Simulation summary

Formula & Symmetry & System & Method & Remark & Result & experiment \\
\hline
Y$_{3}$ScO$_{6}$ (yttrium scandium oxide) & R$\bar{3}$, No. 148 & - & r2SCAN+D3(BJ) & - & lowest ω$_{opt}$(Γ) (< 0 if imaginary) 107.6 1/cm; one-third of the trace of the high-frequency dielectric tensor 3.861; direction-averaged n(0) 1.965; birefringence (n$_{e}$ − n$_{o}$) -0.019 & - \\
MoPt2-type WPt$_{2}$ & - & at 12 GPa & LAK & - & atomic volume 14.9 Å³/atom & - \\
Ga$_{4}$SnSb$_{2}$Se & I$\bar{4}$2m, No. 121 & - & PET-OMAD-S (machine-learned potential) & - & lowest ω$_{opt}$(Γ) (< 0 if imaginary) 50.56 1/cm; direction-averaged lattice contribution to the thermal conductivity at 300 K 8.600 W m⁻¹ K⁻¹; κ$_{L}$ perpendicular to c at 300 K 9.189 W m⁻¹ K⁻¹; lattice thermal conductivity parallel to c (300 K) 7.421 W m⁻¹ K⁻¹; average κ$_{L}$ at 300 K (isotopically pure) 8.731 W m⁻¹ K⁻¹ & - \\
Bi$_{2}$O$_{3}$ (bismuth oxide) & Fdd2, No. 43 & - & HISS & - & calculated min. direct gap 3.065 eV & Bi2O3 (β, tetragonal, P-421c): band gap = 2.58 eV \\
KLiMgTe$_{2}$ (potassium lithium magnesium telluride) & P3m1, No. 156 & - & PBEsol & - & Debye characteristic temperature from elastic data 206.5 K & - \\
intermetallic FeCoPt$_{2}$Ni$_{4}$ & C222, No. 21 & - & r2SCAN & - & atomic volume 12.1 Å³/atom & - \\
tetragonal BaO$_{2}$ & I4/mmm, No. 139 & +0.75% uniaxial deformation along [001] & r2SCAN & - & strain energy per atom 0.361 meV per atom; axial stress under uniaxial loading (tensile positive) 0.914 GPa & - \\
LiIn$_{2}$AsTe$_{2}$ & I$\bar{4}$m2, No. 119 & - & PBEsol+D3 & without LO-TO splitting & maximum zone-center phonon frequency (no LO-TO splitting) 374 1/cm & - \\
Cs2OsO2F4 & C2/m & - & SevenNet-l3i5 (machine-learned potential) & - & bulk modulus B$_{0}$ 16 GPa & - \\
Ti3Ru2PtFe3Al3 & Imm2 & - & r2SCAN & - & longitudinal sound velocity v$_{l}$ (polycrystalline) 6.666 km s⁻¹; transverse wave speed c$_{T}$ in a polycrystalline solid 3.748 km s⁻¹; Debye characteristic temperature from elastic data 526.0 K & - \\
ordered HfPtZn$_{0.5}$Hg$_{0.5}$ & C2/m, No. 12 & - & optB86b-vdW & - & electronic density of states near the Fermi level (within about 0.2 eV) 0.400 states/eV per atom & - \\
Pb$_{3}$Zn$_{2}$Se$_{2}$Te$_{3}$ & R3m, No. 160 & lattice parameters set to Hg$_{3}$Zn$_{2}$Se$_{2}$Te$_{3}$ values & HSE06 & - & calculated min. direct gap 1.070 eV & - \\